Computed values

Formula & Symmetry & System & Theory & Remark & Result \\
\hline
electron attachment to an isolated RhCl(PF$_3$) molecule with dissociation into neutral RhCl and the PF$_3$⁻ anion & - & - & CCSD(T)//ωB97X-D3(BJ) & not checked against measurements; a ground state's spin is unsure & reaction threshold energy from thermochemistry at 0 K 2.35 eV \\
β-Si3N4(0001) with 6.0 NH2 and 6.0 NH per nm² & - & band of the scissor of NH2 bonded to Si (3 modes per cell) at the reacting site before the step N-H* + Hf(OMe)4 → N-Hf(OMe)3* + MeOH, 1.5 nm² cell & rev-vdW-DF2 & such values missed their lab check in r2SCAN+rVV10 & harmonic vibrational frequency (intensity-weighted average) 1481 1/cm \\
Si(110), with one F on each top Si atom & - & etch step (*Si)(*SiF)2SiF + HF(g) → (*SiF)2SiF2 + *SiH (HF breaking the Si-Si back bond), 1.25 nm² cell & transition-state theory on HSE06-D3(BJ)//r2SCAN+rVV10 with a CCSD(T) cluster correction & r2SCAN+rVV10 missed its lab check on barriers & common logarithm of the rate in s⁻¹ per empty site for crossing the barrier from the gas at 1 Torr and 25 °C -25.0; common logarithm of the rate in s⁻¹ per empty site for crossing the barrier from the gas at 1 Torr and 250 °C -12.9; common logarithm of the rate in s⁻¹ per empty site for crossing the barrier from the gas at 1 Torr and 600 °C -6.4; log₁₀ of the surface reaction rate constant k (s⁻¹) from the adsorbed state at 25 °C -18.2 \\
wurtzite ZnO & P63mc & Au on Zn's site, charge 0, spin 1/2, about Cs symmetry, nucleus: O with 4 Zn at 1.97 to 2.00 Å, 5.31 Å from the atom with the most spin & DD-PBE0 on HSE06 geometries & rough, as it's sensitive to the k-mesh & ¹⁷O A$_{iso}$ -3.42 MHz; oxygen-17 anisotropic hyperfine constant b, defined by A∥ = a + 2b -1.38 MHz \\
clean (111) facet of Cu & - & HfCl4 adsorbed on a full inhibitor layer of 1-hexyne (bound by BuCCH → C6H9* + ½ H2; 6.1 per nm²), 1.48 nm² surface unit cell & optB88-vdW//r2SCAN+rVV10 & not checked against measurements & adsorption energy of the intact molecule, negative when bound -0.43 eV \\
wurtzite GaN & P63mc & Sn on Ga's site next to a vacancy of Ga, charge -2, atom: Sn with 4 N at 1.96 to 2.13 Å, part of the defect & HSE06 ΔSCF on r2SCAN geometries & such values missed their lab check, which had only other elements & Sn 3d core-level binding energy shift relative to substitutional Sn on the Ga site in charge state +1 -1.42 eV \\
diamond-cubic Ge & Fd-3m & interstitial Ru & HSE06 & - & distance between Ru and its nearest neighbor Ge in the +1 charge state 2.32 Å; distance between Ru and its nearest neighbor Ge in the 0 charge state 2.36 Å; distance between Ru and its nearest neighbor Ge in the -1 charge state 2.42 Å \\
dehydrated surface of amorphous SiO$_2$ bearing strained, exposed Si centers and 1.4 free OH groups per square nanometer & - & tricarbonyl(trimethylenemethane)ruthenium adsorbed, supercell area 1.45 nm², p$_{gas}$ = 10 Pa & transition-state theory on rev-vdW-DF2//r2SCAN+rVV10 & not checked against measurements; one patch of a glass that a learned potential made; the slab has a lower form & log10 of the equilibrium fractional coverage by the intact molecule at 250 °C, ignoring reactions -9.2 \\
substitutional silicon on an tantalum site in a-Ta$_{50}$N$_{32}$O$_{18}$ & - & mean of the per-site values & RPBE on r2SCAN geometries & not checked against measurements; a learned potential made the glass; some hops don't start from their lowest state; sites were chosen for an easy hop of the host's atom & vacancy-mediated migration barrier into an adjacent Ta vacancy 1.27 eV \\
SiH(NMe2)3 adsorbed on hydroxylated α-Al2O3(0001), with 15.3 bridging OH per nm² & - & molecular adsorbate, areal density 0.73 nm⁻² & r2SCAN+rVV10 & not checked against measurements & E$_{slab}$+ads − E$_{slab}$ − E$_{ads}$,free -0.87 eV \\
hydroxylated bixbyite In$_2$O$_3$(111) (3.4 bridging OH per nm²) with adsorbed HCl & - & molecular adsorbate, areal density 0.56 nm⁻² & rev-vdW-DF2//r2SCAN+rVV10 & not checked against measurements; at best metastable, as a reacted form is lower in r2SCAN+rVV10 & E$_{slab}$+ads − E$_{slab}$ − E$_{ads}$,free -0.22 eV \\
vacancy-compensated Dy-doped Pca2₁ ZrO$_2$, Dy on 6.25% of cation sites and vacancies on 1.56% of O sites & - & zero pressure, single Zr$_{30}$Dy$_2$O$_{63}$ SQS realization, uniform (no nucleation or domain walls) switching via Pbcm with through-plane O displacement past the cations & PBEsol & not checked against measurements & energy barrier to polarisation reversal, ΔE$_b$ 134.9 meV per formula unit; relative energy of the reversed state (initial state = 0, dopants not redistributed) 2.5 meV per formula unit; spontaneous polarisation along c, taken as half the switched charge 66.3 μC/cm2 \\
self-supporting (001)-cut sheet of tetragonal anatase (I41/amd) TiO$_2$ made up of 5 layers of cations & - & bare surfaces & HSE06 on r2SCAN+rVV10 geometries & not checked against measurements & surface formation energy (mean of both faces) 1.09 J m-2; abs(E$_{vac}$(top face) − E$_{vac}$(bottom face)) 0.00 eV \\
hexagonal Ti & P6$_3$/mmc & substitutional Li solute on the Ti site at the (0001) deformation fault (I2) & r2SCAN & this method probably overstates the magnetism & m_Li at the fault-plane nearest site 0.01 μB \\
amorphous oxide of Ga and Zn in the atomic ratio 2:1 & - & O atom (bonded to 2 Ga and 1 Zn; 2.45 Å from the defect) at an O vacancy holding one H (charge -1; as H on metal; the missing O was bonded to 2 Ga and 2 Zn; nearest metals Ga at 1.1 Å, Ga at 1.7 Å, Zn at 2.5 Å, Ga at 3.2 Å and Zn at 3.4 Å) & r2SCAN & not checked against measurements; a learned potential made the glass; metals trap two of the electrons, and in HSE06 such forms are almost never as stable as charge +1; includes a lasting rearrangement of the glass; without the cell's charged background, about 0.2 eV higher per unit of positive charge; with the core hole its sign may differ & O 1s XPS binding energy shift (initial-state approximation) referenced to the mean of all O sites in the defect-free film -0.12 eV; initial-state O 1s core-level binding energy shift relative to the same atom in the defect-free structure -0.28 eV \\
adsorbate-free TiN(100) & - & reaction MoF6 → MoF5* + F* (dissociative adsorption), surface cell area 1.16 nm² & RPBE//r2SCAN+rVV10 & not checked against measurements; its electronic state is in doubt & adsorption energy before reaction (negative if bound) -2.96 eV \\
HfO$_2$:La,Nb (6.25 and 6.25 cat%, respectively) in the monoclinic P21/c phase & - & fully relaxed, single Hf$_{28}$La$_2$Nb$_2$O$_{64}$ SQS & r2SCAN & not checked against measurements & smallest pseudocubic lattice constant 5.150 Å; intermediate pseudocubic lattice parameter 5.209 Å; longest pseudocubic axis 5.333 Å \\
a free-standing (111) film of 5 cation layers cut from non-polar orthorhombic (Pbcn) HfO2 & - & indexed on a 4.9 × 5.7 × 5.2 Å cell, at +1.5% biaxial strain, bare & r2SCAN+rVV10 & not checked against measurements; the k-mesh can miss a band edge & ionisation energy (mean of both faces) 6.94 eV; electron affinity E$_{vac}$ − E$_C$ (avg. of both sides) 2.51 eV; theoretical E$_{gap}$ (counting any surface states) 4.43 eV \\
tetragonal Hf$_2$Al & I4/mcm & r2SCAN-relaxed structure & HSE06 & - & ballistic conductance per unit area across the (001) plane 0.702 ×10¹⁵ S/m²; ballistic conductance per unit area across the (100) plane 0.398 ×10¹⁵ S/m²; ballistic conductance per unit area across the (110) plane 0.394 ×10¹⁵ S/m²; ballistic conductance per unit area across the (101) plane 0.635 ×10¹⁵ S/m²; ballistic conductance per unit area across the (111) plane 0.584 ×10¹⁵ S/m² \\
monoclinic ZrTiTe$_4$ & P2/m & r²SCAN geometry, b < c < a setting & PBEsol + Boltzmann transport with a constant mean free path & not checked against measurements; without dispersion, so weakly bound layers or chains may lie too far apart & relative resistivity change in a transverse magnetic field (orbital effect, averaged over three axes, B times mean free path of 100 T nm) 5.0 %; relative resistivity change in a transverse magnetic field (orbital effect, averaged over three axes, B times mean free path of 1000 T nm) 110 %; orbital magnetoresistance with field parallel to current (average of three axes, B times mean free path = 100 T nm) 1.6 %; orbital magnetoresistance with field parallel to current (average of three axes, B times mean free path = 1000 T nm) 20 % \\
gaseous MoOF3 & - & name: trifluorooxomolybdenum & CCSD(T)//ωB97X-D3(BJ) & not checked against measurements; a large triples correction & VIE 9.65 eV \\
CH$_3$C(CH$_2$)NC(CH$_3$)NC(CH$_2$)CH$_2$* dissociation to CH$_2$C(CH$_2$)NC(CH$_3$)NC(CH$_2$)CH$_2$* + H* on Ni-terminated δ-Ni$_2$Si(100) (cell axes ordered b < a < c) & - & - & optB88-vdW//rev-vdW-DF2 & the same calculation in rev-vdW-DF2 missed its lab check & activation energy from the adsorbed reactant 0.82 eV \\
melt-quenched amorphous InGaZnO$_4$ (quench rate 3 K/ps) & - & O atom (bonded to 1 In and 2 Ga; 3.50 Å from the defect) at an O vacancy holding two H (charge 0; as two H on metals; the missing O was bonded to 2 In and 1 Zn; nearest metals In at 2.0 Å, In at 2.1 Å, Zn at 2.2 Å, Ga at 2.9 Å and Zn at 3.3 Å) & LAK on r2SCAN geometries & such values missed their lab check; a learned potential made the glass & ¹⁷O quadrupole coupling constant (C_Q) 4.65 MHz \\
rutile-structured TiO$_2$ with Ti-site Si substitution (1 in 16 f.u.) & - & stress-free, space group Fmm2, the ideal rutile cell's axes a ≤ b & PBEsol & the same calculation in r2SCAN+rVV10 missed its lab check; functionals disagree on whether it's polar; the cell is polar, so this may be a frozen ferroelectric's response; undoped rutile TiO2 comes out much too soft & soft-mode wavenumber along a 91 1/cm; soft phonon frequency for polarization along b 91 1/cm; soft TO mode frequency for E ∥ c 48 1/cm; soft-mode fraction of the ionic dielectric constant along a 0.27; proportion of the ionic dielectric response along b arising from the soft phonon 0.27; soft-mode share of the c-axis lattice permittivity 0.64 \\